Computed values

RPBE//r²SCAN+rVV10 run on Ru(0001) with 1 ML of H in fcc hollow sites, reaction MoCl5 → MoCl4* + Cl*, slab cell with a surface area of 1.01 nm² (remark: r2SCAN+rVV10 missed its lab check on barriers) finished: E_TS − E(separated reactants) = 1.08 eV
rev-vdW-DF2 run on formation of HF* and Al* from AlF* and H* on W(110) finished: TS Al···F distance (bond cleavage) = 4.20 Å, length of the forming F-H bond in the transition state = 0.95 Å, transition-state imaginary-mode wavenumber with immobile slab atoms, sign dropped = 93 1/cm, net adsorbate charge at the transition state from Bader analysis = 0.59 e, ZPE difference between transition state and initial state = 0.03 eV
PBEsol ΔSCF on HSE06 geometries run on SiO2/Si0.75Ge0.25(110) strained to Si, Si atom (bonded to 2 O at 1.61 to 1.62 Å and 2 Si at 2.31 to 2.35 Å; bonded to the added O; 0.8 Å into the Si0.75Ge0.25 from the interface) at interstitial O (charge 0; 0.3 Å into the Si0.75Ge0.25 from the interface) in a stack (remark: atoms' shifts narrowly missed their lab check; one small model of the interface; the frozen core made Si's shifts 12% too large in test molecules) finished: Si 2p core-level shift relative to the mean binding energy inside defect-free Si0.75Ge0.25 = 1.34 eV, initial-state part of ΔE_B(Si 2p) w.r.t. the mean E_B of interior sites in Si0.75Ge0.25 with the defect absent = 0.57 eV, screening part of ΔBE(Si 2p) vs. avg. BE inside defect-free Si0.75Ge0.25 = 0.77 eV
r²SCAN+rVV10//rev-vdW-DF2 run on breakdown of O2 already adsorbed on mixed aluminum/cobalt-terminated CoAl(110) into 2 adsorbed oxygen atoms (remark: not checked against measurements; the slab's lower magnetic state isn't used) finished: reaction energy E_rxn, non-interacting separate adsorbates = -4.48 eV
HSE06 (partly with r²SCAN force constants) + T-matrix and Boltzmann transport run on 2H-aluminum nitride, C substituting for N, charge state 0, 1 unpaired electron, defect density 1e20 cm⁻³, isotropic average (remark: the same calculation in r2SCAN missed its lab check; leaves out scattering by the defect's spin or reorientation; from a small supercell, whose images affect the defect strongly) finished: κ_ph at 300 K for a 20 nm phonon-boundary scattering length = 30.6 W/mK, κ_ph at 300 K for a 100 nm phonon-boundary scattering length = 65.1 W/mK, κ_ph at 300 K for a 1000 nm phonon-boundary scattering length = 103 W/mK
PBE0-D3(BJ)//ωB97X-D3(BJ) run on the gas-phase dissociative ionization e⁻ + C2F5 → CF3 + CF2⁺ + 2 e⁻, parent molecule: pentafluoroethyl radical (remark: not checked against measurements) finished: thermochemical onset at 0 K = 13.70 eV
r²SCAN ΔSCF run on low-density amorphous InGaZnO4 (4.75 g/cm³), Zn atom (neighbours O at 1.94, 1.98, 1.99 and 2.44 Å; H at 1.78 Å; nearest metal Ga at 2.92 Å; 1.78 Å from the defect) at an O vacancy holding two H (charge 0; as two H on metals; the missing O was bonded to 2 In and 1 Zn; nearest metals In at 2.1 Å, In at 2.5 Å, Zn at 2.5 Å, Zn at 2.6 Å and Zn at 3.7 Å) (remark: not checked against measurements; a learned potential made the glass) finished: Zn 2p core-level binding energy shift relative to the Zn average in the defect-free film = 0.40 eV
B2GP-PLYP-D3(BJ)//ωB97X-D3(BJ) run on polar dissociation of an isolated AlHCl2 molecule to AlHCl⁺ and Cl⁻ by electron impact (remark: not checked against measurements) finished: thermochemical onset at 0 K = 8.89 eV
harmonic transition-state theory on RPBE//rev-vdW-DF2 run on *CF4 → *CF3 + *F over Ir(111) finished: log10(k_f/s⁻¹) at 200 °C = -9.8, log10(k_f/s⁻¹) at 300 °C = -5.8, log10(k_f/s⁻¹) at 400 °C = -3.0, log10 of the site-normalized backward rate constant in s⁻¹ at unit coverages, 300 °C = -2.8, log10 of the reactive sticking probability at 300 °C = -21.5
transition-state theory on ωB97M-V//r²SCAN+rVV10 run on SiO2(101) surface (α-cristobalite) bearing 4.9 OH/nm² as single silanols, reaction O-H* + Hf(MeCp)2Me(OMe) → O-Hf(MeCp)2(OMe)* + CH4 (first ligand exchange), lateral cell area of 1.63 nm² (remark: r2SCAN+rVV10 missed its lab check on barriers; a higher saddle may lie on the way) finished: log10 of the surface reaction rate constant in s⁻¹, starting from the adsorbed state, at 100 °C = -1.3, log10 of the surface reaction rate constant in s⁻¹, starting from the adsorbed state, at 200 °C = 1.6, log10 of the surface reaction rate constant in s⁻¹, starting from the adsorbed state, at 300 °C = 3.6, log10 of the surface reaction rate constant in s⁻¹, starting from the adsorbed state, at 400 °C = 4.9
r²SCAN + dilute-defect thermodynamics with r²SCAN vibrations run on NiSi2 in Fm-3m, Si on Ni's site paired with interstitial Ni, lowest such form found (remark: not checked against measurements; which defect holds an off-stoichiometry is unsure) finished: lg c_d at thermal equilibrium, 400 °C, stoichiometric material, c_d per lattice site = -22.5, log10 of the equilibrium defect site fraction (per lattice site) at 400 °C, 0.2 at.% Ni excess = -24.0, log10 of the equilibrium defect site fraction (per lattice site) at 400 °C, 0.2 at.% Si excess = -21.4
rev-vdW-DF2 run on SiClI2* → SiI2* + Cl* on the Si-terminated TaSi2(10-12) surface (remark: this method missed its lab check) finished: energy barrier for the surface reaction from the adsorbed initial state = 0.35 eV
ωB97X-D3(BJ) run on gaseous NbFCl3, name: trichlorofluoroniobium finished: Hirshfeld atomic charge of Nb = 0.77 e, Hirshfeld atomic charge of F = -0.23 e, min. signed Hirshfeld charge on one Cl atom = -0.18 e, most positive chlorine Hirshfeld atomic charge = -0.17 e, spin population (Hirshfeld) of the niobium atom = 0.79, spin population (Hirshfeld) of the fluorine atom = 0.03
HSE06 run on sapphire (alumina), Ca in an interstitial position, at the global minimum of its migration energy profile (remark: not checked against measurements) finished: lowest of the three principal elastic dipole components, charge +2, Fermi level pinned to the VBM (positive = lattice dilation) = 23.7 eV, intermediate principal value of the force dipole tensor (elastic dipole, positive for dilation of the crystal) in the +2 charge state, E_F at the valence band top = 29.8 eV, maximum eigenvalue of the elastic dipole tensor P_ij for q = +2 and E_F = E_VBM (positive = expansive) = 54.8 eV
rev-vdW-DF2 run on SiI2CH3(ads) → SiICH3(ads) + I(ads) on Si-terminated tetragonal MoSi2(112) (remark: not checked against measurements) finished: reaction energy E_rxn, non-interacting separate adsorbates = -0.41 eV
ωB97M-V//ωB97X-D3(BJ) run on gas-phase dissociation TiCpCl → TiCl + Cp (remark: not checked against measurements) finished: ΔE_diss(0 K) = 4.59 eV
HSE06-D3(BJ)//r²SCAN+rVV10 run on dimer-reconstructed Si(100)-(2×1) surface with each dimer atom capped by one H, etch step (*Si)SiF3 + F2(g) → *SiF + SiF4(g) (F2 breaking the last Si-Si back bond; once the site has reacted with 2 HF), A = 1.18 nm² per surface cell (remark: not checked against measurements) finished: ΔE_rxn (separated reactants → separated products) = -7.81 eV
rev-vdW-DF2 on r²SCAN+rVV10 geometries run on Al/1T-PtSe2 monolayer with one upper-face Se monovacancy (one Al atom, no substrate) (remark: not checked against measurements; may not be converged; leaving the opening costs more) finished: through-layer migration barrier for an atom landing on the upper face, relative to its landing site = 2.38 eV, E_b(bottom→top) through the sheet, referenced to the landing site = 0.11 eV
HSE06 on r²SCAN+rVV10 geometries run on polar orthorhombic (Pca21) ZrO2 with La on 6.25% of the cation sites and compensating vacancies on 1.56% of the O sites, (001) film, -1% epitaxial strain, one Zr30La2O63 SQS supercell (remark: not checked against measurements) finished: calculated bandgap energy (counting any defect levels) = 4.94 eV
a collision-limit estimate on ωB97M(2)//PBE0-D3(BJ) run on the gas-phase reaction PMe2(NH2) → PMe2 + NH2 (remark: not checked against measurements) finished: log10 of an upper bound on the high-pressure rate constant in s⁻¹ at 200 °C = -19.9, log10 of an upper bound on the high-pressure rate constant in s⁻¹ at 300 °C = -13.2, log10 of an upper bound on the high-pressure rate constant in s⁻¹ at 400 °C = -8.6
r²SCAN-D4//PBE0-D3(BJ) run on gas-phase reaction Zn(vinyl)Cl → ZnHCl + C2H2 (remark: not checked against measurements) finished: reaction enthalpy at 298 K = 171.3 kJ/mol
r2SCAN run on hydrogen at the coincidence interface of copper (111) with silicon-terminated 3C-SiC(111), area per solute 0.72 nm², supercell with 13:9 surface cells, rotation angle 13.9°, in-plane strains in SiC of -1.4% and -1.4% (remark: this method missed its lab check; an idealized interface, with no sites tried inside the SiC; the conductor would break within itself first) finished: ΔW_sep per solute atom (Rice-Wang), solute on the Cu fracture surface, negative for embrittlement = -0.61 eV, W_sep(segregated) − W_sep(clean), solute on the Cu free surface = -0.14 J m⁻²
PBEsol on HSE06 geometries run on wurtzite zinc oxide, Cr substituting for Zn, charge +2, spin 1, about C3v symmetry, nucleus: Cr with 4 O at 1.78 to 1.79 Å, part of the defect and with the most spin (remark: not checked against measurements) finished: chromium-53 nuclear quadrupole coupling constant (NQCC) = -0.58 MHz
r²SCAN+rVV10 run on chromium-doped AlN, hexagonal BN-like polymorph with planarity enforced, 50% cation-site doping, unstressed, disorder represented by a single Al24Cr24N48 quasirandom cell finished: crystal volume per cation-sublattice site = 20.36 Å^3, c/a ratio = 1.222, total spin moment of the supercell, FM-initialized = 72 μB
scalar-relativistic r²SCAN run on F–Y pair (neutral atoms, isolated), Φ = V/V_C, with V_C the bare-nucleus Coulomb repulsion, lowest electronic state found (remark: not checked against measurements) finished: screening function at an interatomic distance of 1.6 Å = -0.00148
r2SCAN run on In-Ga-Zn oxide (amorphous, 2:1:2 metal atomic ratio), Zn atom (bonded to 4 O at 1.95 to 2.02 Å), non-defective cell, melt-quench realization 3 (remark: such values missed their lab check; a learned potential made the glass; the sign means little, as η is near 1) finished: ⁶⁷Zn quadrupole coupling constant (C_Q) = -13.8 MHz, η (EFG) = 0.98
PBE0-D3(BJ)//ωB97X-D3(BJ) run on e + BH(OH) → H + B(OH)+ + 2e (dissociative ionization, gas phase) (remark: not checked against measurements) finished: thermochemical onset at 0 K = 11.99 eV
ωB97X-D3(BJ) run on gaseous MnH2⁺, quintet, rearranged, cation of: manganese dihydride finished: ω_1 (harmonic, 3 modes in ascending order) = 884 1/cm, ω_2 (harmonic, 3 modes in ascending order) = 1386 1/cm, ω_3 (harmonic, 3 modes in ascending order) = 3261 1/cm
PBEsol run on hydroxylated m-HfO2(-111) surface (OH coverage: 2.3 nm⁻² terminal, 2.3 nm⁻² bridging), band of the antisymmetric deformation of CH3 bonded to Si (6 modes per cell) at the reacting site after the step O-H* + SiMe3(NMe2) → O-SiMe3* + HNMe2, A_cell = 1.3 nm² (remark: not checked against measurements; the product may have lower forms) finished: absolute IR intensity A per cell (E-field perpendicular to the surface) = 11 km/mol
LAK on r²SCAN geometries run on Ti-doped InGaZnO4 (R3m, 4% of Ga sites, 4.9×10²⁰ cm⁻³), ordered uncharged dopants in a crystal with separate gallium and zinc layers, r2SCAN-optimized lattice of the undoped material, spin-orbit effects ignored (remark: the same calculation in HSE06 missed its lab check) finished: calculated doped-minus-undoped band gap difference using the host-like band edges = 0.047 eV
PW6B95-D3(BJ)//ωB97X-D3(BJ) run on gas-phase ligand-exchange reaction Ga(CH3)3 + Si2H6 → GaH(CH3)2 + CH3SiH2SiH3 (remark: not checked against measurements) finished: 298 K activation enthalpy for the singlet channel measured from the separated-reactant asymptote = 103.0 kJ/mol
r²SCAN-D4//ωB97X-D3(BJ) run on the gas-phase dissociative ionization e⁻ + Ir(dmae)2 → Ir(dmae) + dmae⁺ (rearranged) + 2 e⁻, dmae: 2-dimethylaminoethoxo (remark: not checked against measurements) finished: thermochemical onset at 0 K = 10.81 eV